DFT results

When a regular Si atom (as a self-trapping site) near the interface of SiO2 on the polar faces of 4H-SiC (5.3 Å into the amorphous SiO2 from interface 2, the C face, (000-1), of 4H-SiC against SiO2, at a site bonded to 4 O, Fermi level at the VBM of 4H-SiC) is calculated with DFT-r2SCAN (remark: one site in one model; not checked against measurements), the formation energy from the neutral site as built (charge 0) is 0.00 eV.